DFT results

Compound & Symmetry & System & Method & Remark & Highest Γ-point phonon frequency [cm-1] \\
\hline
Sc$_{5}$YN$_{6}$ & Pmmm, orthorhombic & - & r2SCAN meta-GGA & without LO-TO splitting & 656 \\
CsRb$_{2}$MnO$_{4}$ & I$\bar{4}$, tetragonal & lattice parameters set to CsRb$_{2}$ReO$_{4}$ values & r2SCAN meta-GGA & without LO-TO splitting & 806 \\
MgCuP & P6$_{3}$mc, hexagonal & - & r2SCAN meta-GGA & without LO-TO splitting & 323 \\
antiperovskite Mg$_{3}$NBi & - & - & r2SCAN meta-GGA & without LO-TO splitting & 418 \\
Zr$_{4}$LiCu & Cmmm, orthorhombic & - & MACE-MPA-0 (machine-learned potential) & without LO-TO splitting & 390 \\
Ca2AlGeP & P21/m & - & DFT (PBEsol) & without LO-TO splitting & 375 \\
rhombohedral Ca$_{3}$SiO$_{5}$ & R3m, rhombohedral & uniaxial strain ε = +0.5% along [0001] & DFT (PBEsol) & without LO-TO splitting & 941 \\
Co6Zn3Si2Ge & Cmmm & +1% biaxial strain in the (001) plane & SevenNet-0 (machine-learned potential) & without LO-TO splitting & 347 \\